Task: estimate the evGW0@PBEsol result for monoclinic Mo₃S₄Se₂ (Cm) (at 6 GPa).
Answer: theoretical minimum vertical band gap 1.369 eV

Task: estimate the HSE06 result for rhombohedral K₅CuAs₂ (R3̄m).
Answer: theoretical minimum vertical band gap 1.445 eV

Task: estimate the HSE06+D3(BJ) result for trigonal Ga₇AlTe₂Se₆ (P3m1) (+2% uniaxial strain along [1-100]).
Answer: theoretical minimum vertical band gap 1.419 eV

Q: What does HSE06@PBE give for hexagonal Zn₄InAlO₇ (P6₃/mmc) (-0.8% uniaxial strain along [1-100])?
A: The theoretical minimum vertical band gap is 3.078 eV.

Task: estimate the B1WC result for SnGeSe2 (C2/m) (+2% uniaxial strain along [0001]).
Answer: theoretical minimum vertical band gap 0.616 eV

Task: estimate the HSE06 result for tetragonal barium tungstate (+1% biaxial strain in the (100) plane).
Answer: theoretical minimum vertical band gap 6.368 eV, energy difference ΔE with respect to the unstrained lattice 0.624 meV/atom and mean biaxial stress (tension positive) 0.765 GPa

Task: estimate the r2SCAN+D3(BJ) result for monoclinic AsSb₃S₃Te₃ (Pm).
Answer: theoretical minimum vertical band gap 0.324 eV

Task: estimate the HSE06@PBE result for orthorhombic lithium metaplumbate (Cmc2₁).
Answer: theoretical minimum vertical band gap 2.531 eV

Q: What does HSE06 give for tetragonal Cs₂NaInClF₅ (I4mm)?
A: The theoretical minimum vertical band gap is 5.987 eV.

Task: estimate the HISS result for tetragonal nickel dioxide (I4₁/amd) (remark: doubtful).
Answer: theoretical minimum vertical band gap 0.520 eV

Task: estimate the HSE06+D3 result for triclinic C₆H₃I₂NSe₃ (P1̄).
Answer: theoretical minimum vertical band gap 1.015 eV

Task: estimate the LDA result for triclinic C₂₂H₁₂O₂ (P1).
Answer: theoretical minimum vertical band gap 1.349 eV

Task: estimate the HSE06 result for tetragonal Sr₂MoO₅ (I4mm) (on the lattice of Ba2MoO5).
Answer: theoretical minimum vertical band gap 4.844 eV

Q: What does PBEsol give for triclinic Ga₃Al₅As₈ (P1)?
A: The theoretical minimum vertical band gap is 1.216 eV.

Q: What does HSE06 give for triclinic Cd₂SnSiAs₂Sb₂ (P1)?
A: The theoretical minimum vertical band gap is 0.570 eV.

Q: What does PBEsol give for rhombohedral CuVF₆ (R3̄)?
A: The theoretical minimum vertical band gap is 0.344 eV.

Q: What does LDA give for orthorhombic KCNS (Pbcm) (+3% uniaxial strain along [100])?
A: The theoretical minimum vertical band gap is 3.958 eV.

Q: What does GW (G0W0 from r2SCAN) give for triclinic C₂₂H₁₀Cl₄N₂ (P1̄) (at 3 GPa)?
A: The theoretical minimum vertical band gap is 2.963 eV.

Q: What does r2SCAN0 give for orthorhombic Ag₂ZrSSe₂ (Cmc2₁)?
A: The theoretical minimum vertical band gap is 2.500 eV.

Q: What does HSE06 give for Ti2SSeTe2 (R3m)?
A: The theoretical minimum vertical band gap is 1.222 eV.

Task: estimate the M06-SX result for tetragonal Pb₂Mg₂SSe₃ (P4mm).
Answer: theoretical minimum vertical band gap 1.722 eV

Q: What does WC give for Cs2TlAs (Amm2)?
A: The theoretical minimum vertical band gap is 0.304 eV.

Task: estimate the DD-RSH-CAM result for monoclinic magnesium phosphide (C2/m).
Answer: theoretical minimum vertical band gap 2.431 eV
In the lab, Mg3P2 (Ia-3) shows a band gap of 1.6 eV (approximate value).

Task: estimate the rev-vdW-DF2+U result for triclinic CuInSnTeSe₃ (P1).
Answer: theoretical minimum vertical band gap 0.483 eV

Task: estimate the DD-RSH-CAM result for tetragonal Pb₂TiO₄ (I4/mmm) (on the lattice of Ca2TiO4).
Answer: theoretical minimum vertical band gap 2.721 eV

Q: What does B3PW91 give for triclinic ScBiS₃ (P1̄)?
A: The theoretical minimum vertical band gap is 2.835 eV.

Task: estimate the r2SCAN result for GaAl4AsSb4 (Imm2) (at 4 GPa).
Answer: theoretical minimum vertical band gap 1.023 eV

Q: What does HSE06 give for rhombohedral K₅H₄Cl (R3̄m)?
A: The theoretical minimum vertical band gap is 4.660 eV and the median photon energy hν for optical transitions is 8.789 eV.

Task: estimate the AM05 result for NaSrRhF6 (P312) (+2.4% biaxial strain in the (0001) plane).
Answer: theoretical minimum vertical band gap 2.002 eV

Task: estimate the optB88-vdW result for Ruddlesden-Popper strontium orthotitanate (+4.5% shear strain between [110] and [001]).
Answer: theoretical minimum vertical band gap 2.141 eV

Q: What does HSE06+D3 give for tetradymite-type Bi₂Te₂Se (R3̄m) (+0.75% uniaxial strain along [1-100])?
A: The theoretical minimum vertical band gap is 0.608 eV, the energy difference ΔE with respect to the unstrained lattice is 0.363 meV/atom and the stress along the uniaxial loading direction (positive for tension) is 0.466 GPa.
When unstrained Bi2Te2Se (R-3m) is measured, the band gap is 0.29 eV (maximum of Bi2Te3-Bi2Se3 alloy series, near this composition).

Q: What does HSE06 give for monoclinic TaNbO₅ (Cm) (+3% shear strain between [001] and [010])?
A: The theoretical minimum vertical band gap is 4.523 eV, the energy difference ΔE with respect to the unstrained lattice is 1.144 meV/atom and the shear stress is 0.679 GPa.